The band of the Si-O stretch of OH bonded to Si (mixed with the motion of the slab's own bonds; the lower in wavenumber of 2 such; one mode per cell) at the reacting site before the step Al-O-H* + Hf(NMe2)4 → Al-O-Hf(NMe2)3* + HNMe2 (earlier: AlMe3 monomer binds at O-H and loses Me as CH4, then H2O replaces the grafted group's Me with OH, releasing CH4 (twice)) on α-cristobalite SiO2(101) with 4.9 single silanols per nm² (1.6 nm² cell) was studied in r2SCAN+rVV10, where its average bond length for the stretching mode equals 1.634 Å, its longitudinal interatomic force constant (Cartesian IFC) of the bond equals 25.4 eV/Å² and its relative weight of the specified vibration in the band equals 76 %. The band of the Hf-Cl stretch of Cl bonded to Hf (the higher in wavenumber of 2 such; one mode per cell) at the reacting site before the step O-H* + O-HfCl3* → (O)2HfCl2* + HCl (earlier: HfCl4 binds at O-H and loses Cl as HCl) on amorphous InGaZnO4 with 6.9 OH/nm² (1.2 nm² cell) was studied in rev-vdW-DF2 (remark: one small patch, and a learned potential made the glass), where its average bond length for the stretching mode equals 2.332 Å. The band of the symmetric N-C stretch of CH3 bonded to N (the lower in wavenumber of 2 such; one mode per cell) at the reacting site after the step HfCp(NMe2)3 → Hf(C5H5)(NMe2)2* + NMe2* on bare p(2x2) Si(100) slab with buckled Si–Si dimers (1.2 nm² cell) was studied in r2SCAN+rVV10 (remark: the product may have lower forms), where its average bond length for the stretching mode equals 1.481 Å and its longitudinal interatomic force constant (Cartesian IFC) of the bond equals 16.8 eV/Å². Within rev-vdW-DF2, the band of the antisymmetric C-H stretch of CH3 bonded to In (4 modes per cell) at the reacting site after the step O-H* + InMe3 → O-InMe2* + CH4 on hydroxylated m-HfO2(-111) with 2.3 terminal and 2.3 bridging OH groups per nm² (1.3 nm² cell) (remark: the product may have lower forms) is found to have an average bond length for the stretching mode of 1.100 Å.